Calculated properties

We ran HISS on a neutral C interstitial in GdPd2O4 [I41/a] (28-atom cell) and found that its net μ_spin per cell is 26 Bohr magnetons and its largest atomic spin magnetic moment is 6.933 Bohr magnetons.
When a (110)-oriented surface of tetragonal IrRhNi2Al4 [No. 123] (8.3 Å film) is calculated with N12 (remark: doubtful), the DOS near EF (about ±0.2 eV) is 0.465 states/eV per atom.
We ran r2SCAN on a (010)-oriented surface of orthorhombic In2GaP2Sb [No. 44] (12.5 Å film) and found that its calculated energy band gap is 1.1 eV.
When gallium substituting for zinc (Ga_Zn) in chalcopyrite ZnSiN2 (1 in 10) is calculated with r2SCAN, the lattice constant a is 4.450 Å, the c is 8.341 Å, the avg. dopant–NN distance (4 neighbors) is 2.002 Å and the lattice volume change on a per-atom basis is 0.958 %.
We ran EAM (force field) on tetragonal Pt8Ag [No. 139] (remark: without LO-TO splitting) and found that its highest optical phonon frequency at Γ is 160 cm^-1.
When a neutral chlorine vacancy defect (Vac_Cl) (1-fold site) in orthorhombic TaCl3Br [No. 71] (30-atom cell) is calculated with rVV10, the net μ_spin per cell is 1 Bohr magnetons and the largest atomic spin magnetic moment is 0.241 Bohr magnetons.
We ran r2SCAN+rVV10 on a (0001)-oriented surface of hexagonal Au3Ag [No. 194] (9.6 Å film) and found that its electron work function is 5.0 eV.
When the (001) surface of Ba3Si2As4 [C2/c] (12.9 Å film) is calculated with HSE06, the average nearest-neighbor distance is 2.654 Å, the film thickness (nucleus to nucleus) is 9.987 Å and the separation of the closest pair of atoms is 2.277 Å.